First-principles data

transition state of the gas-phase reaction Zr(N(CH3)2)4 + cyclo[NHSiH2NHSiH2] → Zr(cyclo[NSiH2NHSiH2])(N(CH3)2)3 + HN(CH3)2, singlet path; second reactant: a molecular model of a silazane ring of two Si; surface modeled: silicon nitride
functional: ωB97X-D3(BJ)
magnitude of the imaginary frequency: 1132 cm-1
total Hirshfeld charge on the first reactant's atoms: 0.12 e

clean (100) facet of the cubic polymorph of TaN (distorted structure), C atom (bonded to H and 2 C, and to Ta of the surface) of intact adsorbed acetylacetone (enol), adsorption density 0.65 nm⁻²
functional: r2SCAN on r2SCAN+rVV10 geometries
remark: the thin slab distorts; the surface is metastable, as it has a lower form; at best metastable, as a reacted form is lower
Bader charge of C (ground state): -0.22 e
Bader charge of C (with the core hole, counting its charge): -1.27 e
adsorbate's gain of Bader electrons with the core hole (which overstates the charge transfer): 0.65

Al-doped m-Hf0.5Zr0.5O2 (P21/c), 6.25 cat% Al, with 1.56% compensating O vacancies, in-plane cell vectors of the polar phase's (111) plane scaled by -1% biaxial strain, own orientation of lowest energy, one special quasi-random Hf15Zr15Al2O63 cell
functional: HSE06 on r2SCAN+rVV10 geometries
remark: not checked against measurements; the monoclinic phase is strongly distorted
computed band gap (counting any defect levels): 5.78 eV

Ni2Si (No. 62), (102) surface plane, outer planes as cut: Ni/Ni/Si/Si at depths of 0.0/0.5/0.7/0.8 Å, axes: 5.0 × 3.7 × 7.0 Å
functional: RPBE//rev-vdW-DF2
remark: not checked against measurements
work function: 4.55 eV
experiment: Ni2Si (Pnma): work function 4.94 eV

C at the 22° (10 -9 -1 7)/(5 -11 6 7) asymmetric GB in hcp Ru, lowest configuration found in the search, areal density 6.75 solute atoms/nm²
functional: LAK + Landauer transport
remark: the same calculation in r2SCAN missed its lab check on pure metals' clean boundaries
specific resistance added to the clean boundary's: 0.093 fΩ m²
specific resistance: 0.757 fΩ m²
mean electron reflection probability (incident from the (10 -9 -1 7) grain): 54.1 %
mean electron reflection probability (incident from the (5 -11 6 7) grain): 55.2 %
Landauer conductance per area: 0.7219 ×10¹⁵ S/m²

chlorine-passivated Si0.5Ge0.5(100)-(2×1) surface with a single Cl on every dimer atom, reaction Cl* + SiHCl3 → H* + SiCl4, A = 1.22 nm², P = 10 Pa
functional: transition-state theory on optB88-vdW//r2SCAN+rVV10
remark: not checked against measurements; one random arrangement of the alloy
log10 of the rate constant of desorption of the gaseous product in s⁻¹ (250 °C): 12.3

TiSi2 (No. 70), substitutional aluminum on the silicon site (AlSi), cell axes in order of increasing length a, b, c
functional: PBEsol + defect scattering theory
remark: not checked against measurements
residual resistivity in the dilute limit (averaged over directions): 2.74 μΩ cm per at.%

Σ17 (530)/[001] symmetrical tilt boundary in FCC Ag
functional: RPBE
remark: the same calculation in r2SCAN missed its lab check
grain boundary energy: 0.424 J/m²

amorphous In-Zn oxide (In:Zn = 1:3), Zn atom (bonded to 5 O; 2.67 Å from the defect) at interstitial H (charge -1; as H on metal; nearest metals Zn at 1.7 Å, Zn at 1.7 Å, Zn at 2.5 Å, Zn at 2.7 Å and Zn at 2.8 Å)
functional: LAK on r2SCAN geometries
remark: such values missed their lab check; a learned potential made the glass; usually not the lowest form at this charge
quadrupole coupling C_Q of ⁶⁷Zn: -12.9 MHz

cyclo[C(CH3)(SiH)CHCHCHCH] adsorbed on Sc/Si-terminated ScSi(010) (axes c < a < b)
functional: rev-vdW-DF2
remark: the program warned about an electronic state
Si-H bond length within the adsorbate: 1.60 Å

CH2C(O)CHC(CH2)O adsorbed on the Rh(111) surface
functional: r2SCAN+rVV10//rev-vdW-DF2
remark: the same calculation in rev-vdW-DF2 missed its lab check; the slab's lower magnetic state isn't used
formation energy (against CH4(g), H2O(g) and H2(g)): 4.77 eV

methylated amorphous SiO2 (a model of SiOCH), with 2.8 Si-CH3 and 1.4 OH per nm², methanesulfonic acid adsorbed, 1.45 nm² cell
functional: r2SCAN+rVV10
remark: not checked against measurements; one patch of a glass that a learned potential made; the slab may have a lower form
molecular adsorption energy (negative if bound): -0.98 eV

H-covered Si(110) surface, apart from the reacting sites, reaction InCl3(g) → InCl2* + Cl* (dissociative adsorption) at two bonded surface atoms (bare Si and bare Si), surface supercell of 1.25 nm²
functional: r2SCAN+rVV10
length of the new In-Si bond in the product: 2.56 Å
length of the new Cl-Si bond in the product: 2.10 Å

gas-phase dissociation AlH3(SMe2)⁺ → AlH3 + Me2S⁺
functional: ωB97M-V//ωB97X-D3(BJ)
remark: not checked against measurements
dissociation energy at 0 K: 0.61 eV

non-crystalline HfO2 with 6.7 surface OH groups per square nanometer, reaction C5H7O2* + H* → Hacac at a full inhibitor layer of acetylacetone (enol) (bound by Hacac + OH* → C5H7O2* + H2O; 3.3 per nm²), supercell area of 1.19 nm²
functional: r2SCAN+rVV10
remark: this method missed its lab check on layers' densities and losses; one patch of a glass that a learned potential made
activation barrier: 1.56 eV
reaction energy (to the adsorbed products): 1.14 eV
reaction energy (to the separated products): 2.77 eV
desorption energy of the gaseous product: 1.63 eV

vitreous Ga2O3, one H2O molecule, guest in the most stable position of one cell, its centre 1.92 Å from the nearest atom of the empty glass, nearest guest–host pair H–O at 1.38 Å
functional: rev-vdW-DF2 on r2SCAN+rVV10 geometries
remark: not checked against measurements; a learned potential made the glass; for the intact gas, which may also react with the glass
solution energy (from the free gas, negative if bound): -0.79 eV

Zr2Ag (I4/mmm), r2SCAN structure
functional: PBEsol
mean Fermi velocity: 4.89 ×10⁵ m/s

Sn(NMe2)4 adsorbed on β-Si3N4(0001) with 6.0 F and 6.0 NH per nm², coverage 0.67 × 10¹⁴ cm⁻², molecular state
functional: r2SCAN+rVV10
shortest nonbonded distance from adsorbate H to surface F: 2.29 Å
largest change in Sn-N bond length on adsorption: 0.022 Å
largest change in C-N bond length on adsorption: 0.012 Å

reaction Mo(PhMe)2(g) + 6 CH3CH2OH(g) → Mo(s) + 6 CH3CHO(g) + 7 C2H4(g)
functional: rev-vdW-DF2
remark: this method missed its lab check, putting depositions too far uphill
electronic reaction energy: 6.65 eV
reaction free energy with each gas at 1 bar (200 °C): 0.67 eV
reaction free energy with each gas at 1 bar (300 °C): -0.39 eV
reaction free energy with each gas at 1 bar (400 °C): -1.44 eV

a-MoO3 surface (4.1 OH nm⁻²) representing the native oxide of molybdenum, reaction Hf(NMe2)4 → Hf(NMe2)3* + NMe2* (Hf(NMe2)4 = tetrakis(dimethylamido)hafnium) at a full inhibitor layer of (dimethylamino)trimethylsilane (bound by SiMe3(NMe2) + H* → SiC3H9* + C2H7N; 2.7 per nm²), less one molecule per cell,, supercell area of 1.46 nm²
functional: r2SCAN+rVV10
remark: not checked against measurements; one patch of a glass that a learned potential made
reaction energy (from the separated reactants to the adsorbed products): -1.24 eV

W (Im-3m), jump of one solute Zr atom into a neighboring W vacancy, 2.74 Å jump with fractional vector 0.5, 0.5, 0.5
functional: RPBE
remark: not checked against measurements
energy barrier: 0.98 eV

the aqueous cleavage of the Hf-O bond of Hf(OH)3-OTi(OH)3 (a cluster model of doped or mixed HfO2) by H2O2 (keeping its O-O bond), 3 further explicit waters, etchant at 1 mol/L, a path on which the metal first binds the new group
functional: LC-ωPBE-D3(BJ)/SMD//B3LYP-D4
remark: this method missed its lab check; the change with temperature is unreliable; the metal has fewer neighbors than in many solids, so may react far more easily than its film; the metal may hold too few waters; ωB97M-V's barriers on metals are below measured ones; forms with a further bridge, which can be much lower, were left out
log10 of the Eyring rate per bond in s⁻¹ (80 °C, 1 mol/L of etchant): 2.4

CH3NH(a) → CH3(a) + NH(a), IrAl(110), Al/Ir termination
functional: RPBE//rev-vdW-DF2
remark: not checked against measurements
reaction energy (each species adsorbed separately): 0.01 eV

*Mo(NH3)F4 → *MoF4 + *NH3 on β-Mo2N(001) (Mo/N-terminated)
functional: harmonic transition-state theory on RPBE//rev-vdW-DF2
remark: the barrier may be too low, as DFT didn't follow the whole path
log10 of the forward rate constant in s⁻¹ (200 °C): 1.9
log10 of the forward rate constant in s⁻¹ (300 °C): 3.7
log10 of the forward rate constant in s⁻¹ (400 °C): 5.0